With DFT (r2SCAN), we obtain for TiMo₂ (Cmmm, orthorhombic) a density of 8.49 g/cm³, an energy above competing phases of 76 meV/atom, a cohesive energy of 5.39 eV/atom and a states at Fermi level of 1.07 per eV per atom.
Calculations on KCuGeS₃ (P222₁, orthorhombic) with DFT (r2SCAN) yield a density of 3.53 g/cm³, an energy above competing phases of 46 meV/atom and a cohesive energy of 3.63 eV/atom.
In the lab, Hf3N4 (cubic (c-Hf3N4), I-43d) shows a density of 13.06 g/cm³. Calculations on Hf₃N₄ (trihafnium tetranitride) (C2/m, monoclinic) with DFT-PBEsol yield a density of 10.85 g/cm³ and an energy above competing phases of -42 meV/atom.
Calculations on Hf₁₀Ga₃PbSnC₆ (P3m1, trigonal) with DFT (r2SCAN) yield a density of 11.54 g/cm³, an energy above competing phases of 39 meV/atom, a cohesive energy of 6.73 eV/atom and a states at Fermi level of 0.22 per eV per atom.
With DFT (r2SCAN), we obtain for Mn₅Ga₃Ge₂ (Cmcm, orthorhombic) a density of 6.84 g/cm³, an energy above competing phases of 86 meV/atom, a cohesive energy of 3.36 eV/atom and a states at Fermi level of 0.63 per eV per atom.
With r2SCAN+rVV10, we obtain for Cs₂HgBe₁₁NiHf₁₂Te₁₂ (P1, triclinic) a density of 7.64 g/cm³, an energy above competing phases of 22 meV/atom, a cohesive energy of 4.79 eV/atom and a states at Fermi level of 0.21 per eV per atom.
Calculations on CuZr2(AsO4)3 (R-3c) with DFT (r2SCAN) yield a density of 4.06 g/cm³, an energy above competing phases of 45 meV/atom and a cohesive energy of 5.26 eV/atom.
With DFT (r2SCAN), we obtain for CaTa₂O₆ (calcium metatantalate) (R3, rhombohedral) a density of 7.00 g/cm³ and a cohesive energy of 7.11 eV/atom.
Calculations on AgScSCl₂ (P2₁/m, monoclinic) with DFT (r2SCAN) yield a density of 3.55 g/cm³, an energy above competing phases of 52 meV/atom and a cohesive energy of 4.15 eV/atom.
With LAK, we obtain for KNbN2 (P41212) a density of 3.53 g/cm³.
With DFT (r2SCAN), we obtain for LiNiCuZnSb₂ (I2₁2₁2₁, orthorhombic) a density of 6.92 g/cm³, an energy above competing phases of 43 meV/atom, a cohesive energy of 3.05 eV/atom and a states at Fermi level of 0.39 per eV per atom.
With DFT (r2SCAN), we obtain for BeWO₄ (beryllium tungstate) (F-43m, cubic) a density of 3.58 g/cm³, an energy above competing phases of 45 meV/atom and a cohesive energy of 6.34 eV/atom.
With DFT (r2SCAN), we obtain for HfTi3N4 (Pm-3m) a density of 7.76 g/cm³, an energy above competing phases of 37 meV/atom, a cohesive energy of 6.85 eV/atom and a states at Fermi level of 0.41 per eV per atom.
Calculations on Bi3In4Te7 (R-3m) with r2SCAN+rVV10 yield a density of 7.25 g/cm³, an energy above competing phases of 48 meV/atom, a cohesive energy of 2.83 eV/atom and a states at Fermi level of 0.38 per eV per atom.
Calculations on ordered Sn₀.₅Si₀.₅O₂ (I4₁/amd, tetragonal) with DFT (r2SCAN) yield a density of 5.51 g/cm³, an energy above competing phases of 147 meV/atom and a cohesive energy of 5.48 eV/atom.
Calculations on Ir4Hg2Al3 (I4/mmm) with DFT (r2SCAN) yield a density of 15.05 g/cm³, an energy above competing phases of 107 meV/atom, a cohesive energy of 5.05 eV/atom and a states at Fermi level of 0.22 per eV per atom.